Calculated properties

Within r2SCAN+rVV10, Ba3TiS5(100) surface in I4/mcm, no. 140 (Ba-terminated, with 2 S beneath) is found to have a Ba surface-atom displacement along the outward normal, referenced to the slab center of -0.13 Å. Within r2SCAN, HfNiZn5(001) surface in P4/mmm, no. 123 (terminated by a half layer of Ni, with 2 Zn beneath) is found to have a Ni surface-atom displacement along the outward normal, referenced to the slab center of -0.54 Å. Within r2SCAN+rVV10, ordered Mg0.5Zn0.5Se(010) surface in Pmc21, no. 26 (ZnSe-terminated, with MgSe beneath) is found to have a Zn surface-atom displacement along the outward normal, referenced to the slab center of -0.58 Å and a Se surface-atom displacement along the outward normal, referenced to the slab center of 0.17 Å. Within r2SCAN, Ti2O(PO4)2(101) surface in P-1, no. 2 (O-terminated, with O, P, 2 O, OP and 2 O beneath) is found to have an O surface-atom displacement along the outward normal, referenced to the slab center of 0.02 Å. Within r2SCAN+U, CrO(110) surface in Cccm, no. 66 (terminated by a half layer of Cr, with CrO2 beneath) is found to have a Cr surface-atom displacement along the outward normal, referenced to the slab center of -0.85 Å. Within r2SCAN, AgIrF6(01-12) surface in R-3, no. 148 (F-terminated, with 2 F beneath) is found to have a F surface-atom displacement along the outward normal, referenced to the slab center of 0.06 Å. NbO2(103) surface in I41/amd, no. 141 (NbO-terminated, with O beneath) was studied in r2SCAN, where its O surface-atom displacement along the outward normal, referenced to the slab center equals 0.37 Å and its Nb surface-atom displacement along the outward normal, referenced to the slab center equals -0.14 Å. The (010) surface plane of anorpiment (As2S3) (S-terminated, with S and As beneath) was studied in r2SCAN+rVV10, where its S surface-atom displacement along the outward normal, referenced to the slab center equals 0.26 Å. The (001) surface of U2Mo3Si4 in P21/c (ending in half a plane of Mo over U) was studied in r2SCAN, where its Mo surface-atom displacement along the outward normal, referenced to the slab center equals -0.45 Å. The (001) surface of La2Al2Ge3 in C2/m (ending in Ge over Al) was studied in r2SCAN, where its Ge surface-atom displacement along the outward normal, referenced to the slab center equals -0.14 Å. Within r2SCAN, triclinic CaGe2O5(010) surface (O-terminated, with CaGeO beneath) is found to have an O surface-atom displacement along the outward normal, referenced to the slab center of 0.02 Å. La4ZnIn3(100) surface in P4/mmm, no. 123 (terminated by a half layer of La, with ZnIn3 beneath) was studied in r2SCAN, where its La surface-atom displacement along the outward normal, referenced to the slab center equals -0.30 Å.